Calculated properties

electron-impact cracking of AlH3(AsH3) gas to AlH3⁺ + AsH3 + 2e⁻ by PBE0-D3(BJ)//ωB97X-D3(BJ) (remark: not checked against measurements) → Eth (thermochemical, 0 K) 10.75 eV
Ru_5 cluster on α-cristobalite SiO2(101) with 4.9 single silanols per nm², most stable structure that is 3D or stands on the surface by r2SCAN+rVV10 (remark: may include a change of the surface itself) → minimum intra-cluster Ru-Ru bond length 2.24 Å, shortest interatomic distance to O in the surface 2.24 Å, total Bader charge of the cluster 0.03 e, net spin magnetization of the cluster by Hirshfeld partitioning 2.1 Bohr magnetons, adhesion energy relative to the free cluster frozen in its supported geometry (positive = bound) 2.29 eV
amorphous In-Ga-Zn-O (In:Ga:Zn = 1:1:4), O atom (neighbours Ga at 1.85 Å (which has 4 O), Zn at 2.01 Å (4 O), Zn at 2.01 Å (5 O), Zn at 2.03 Å (4 O)), quenched, defect-free, sample ID 4, 1 eV broadening applied, energy calibrant: measured ZnO peak by LAK with a full core hole on r2SCAN geometries (remark: such values missed their lab check; a learned potential made the glass) → O K-edge absorption onset at a cross section of 0.25 Mb 532.44 eV, E_centroid (O K-edge XAS, 528–548 eV) 538.60 eV, location of the 1st of 2 maxima in the O K-edge absorption cross-section 534.7 eV, E_peak (O K-edge XAS, 2nd of 2 peaks) 536.8 eV
Cu self-diffusion along the Σ17 (410)[001] symmetric tilt grain boundary in fcc Cu by r2SCAN (remark: this method missed its lab check; may depend on the cell's width) → change in diffusion activation energy from bulk to boundary (direction of lowest activation energy) -1.54 eV
clean (100)-oriented TiN surface, surface Ti atom (bonded to 5 N, and to C of the adsorbate; 0.1 Å above the adsorbate-free surface's top heavy atom) beside intact adsorbed pyridine, at a coverage of 0.86/nm² by RPBE ΔSCF on r2SCAN+rVV10 geometries (remark: its lab check passed, but had no case like this; its calibration, in a metal, may not carry over) → binding energy of the Ti 2p3/2 photoemission line (zero at the Fermi level, calibrated using one measured line) 454.95 eV
O vacancy near the interface of SiO2 on both polar faces of 4H-SiC, 5.2 Å into the amorphous SiO2 from interface 1, the Si face, (0001), of 4H-SiC against SiO2, total charge 0, reaction: Si-Si + HF → Si-F + H-Si by RPBE (remark: one path at one site in one model; not checked against measurements) → EIS − E(site⁰) − E(HF, gas) 0.24 eV, apparent activation energy relative to the separated neutral site and gas-phase HF 1.82 eV, relative energy of the final state (zero: separated neutral site and HF gas molecule) -1.35 eV
Nb3Au2 (I4/mmm, tetragonal), structure optimized with r2SCAN by r2SCAN → ballistic conductance per unit area across the (001) plane 0.479 ×10¹⁵ S/m², ballistic conductance per unit area across the (100) plane 0.669 ×10¹⁵ S/m², ballistic conductance per unit area across the (110) plane 0.660 ×10¹⁵ S/m², ballistic conductance per unit area across the (101) plane 0.662 ×10¹⁵ S/m², ballistic conductance per unit area across the (111) plane 0.658 ×10¹⁵ S/m²
amorphous In-Ga-Zn-O (In:Ga:Zn = 5:1:6), O atom (bonded to 3 In and 1 Zn; 3.76 Å from the defect) at interstitial H (charge -1; as a hydroxyl; nearest metals Zn at 2.4 Å, In at 2.6 Å, In at 2.8 Å, In at 2.9 Å and In at 3.1 Å) by r2SCAN (remark: not checked against measurements; a learned potential made the glass; metals trap two of the electrons, and in HSE06 such forms are almost never as stable as charge +1; includes a lasting rearrangement of the glass; without the cell's charged background, about 0.2 eV higher per unit of positive charge; with the core hole its sign may differ) → initial-state ΔBE(O 1s) vs. the O mean in the defect-free film 0.55 eV, O 1s BE shift (initial state only, same atom, defective minus pristine) -0.20 eV
AlN (P63mc), Sc on Al's site at the I1 stacking fault on (0001), charge 0 by r2SCAN → Bader charge of Sc at the site nearest the fault plane 1.88 e, nearest-neighbor distance of Sc on the site nearest the fault plane 2.038 Å, Bader charge of Sc far from the fault 1.88 e, distance between Sc and its closest neighboring atom, far from the fault 2.038 Å, defect relaxation volume away from the fault, in the bulk-like region 7.1 Å3
amorphous In-Ga-Zn-O (In:Ga:Zn = 2:1:3), O atom (bonded to 2 In and 2 Zn; 3.27 Å from the defect) at an O vacancy holding two H (charge +2; as one H on metal and a hydroxyl; the missing O was bonded to 1 In and 2 Zn; nearest metals Zn at 1.9 Å, In at 2.2 Å, Zn at 2.4 Å, In at 3.1 Å and Zn at 3.6 Å) by r2SCAN (remark: such values missed their lab check; a learned potential made the glass) → C_Q (e²qQ/h) of ¹⁷O 2.18 MHz, electric field gradient asymmetry parameter 0.32
BN (F-43m), Zr on B's site by r2SCAN → zirconium Bader net charge at a total defect charge of +1 2.26 e, zirconium Bader net charge at a total defect charge of 0 1.88 e
amorphous In-Ga-Zn-O (In:Ga:Zn = 5:1:3), O vacancy (charge +1; the missing O was bonded to 3 In and 1 Zn; nearest metals Zn at 1.8 Å, In at 2.2 Å, In at 2.3 Å, In at 2.5 Å and In at 3.6 Å) by LAK on r2SCAN geometries (remark: not checked against measurements; a learned potential made the glass; it may ionize in a larger cell; this form is never the stable one in HSE06) → standard deviation of the full EPR spectrum due to In, Ga and H hyperfine splittings 54.4 mT, standard deviation σ of the entire In, Ga and H hyperfine pattern in ESR after removing the nucleus with the largest contribution 16.6 mT, participation ratio (PR) of the spin density as a fraction of a roughly 170-atom cell 0.070